Simulation summary

DFT-r2SCAN predicts that Zn2Rb2AsP (P-6m2, #187) (superlattice with 1/1 periodicity) has a hole mass (harmonic mean over directions) of 0.168 m_e, a shear modulus (Hill average) of 26.73 GPa, a Young's modulus (Hill average) of 64.99 GPa, a highest zone-centre vibration of the computed cell of 287.4 cm⁻¹, a Poisson's ratio (Hill average) of 0.216 and a longitudinal speed of sound in a polycrystal of 4.212 km/s.